{"formula": "SrPbP", "sg": "No. 129", "case": "at 1.5 GPa", "xc": "DFT (r2SCAN)", "remark": "without LO-TO splitting", "top zone-centre optical mode [cm^-1]": 334}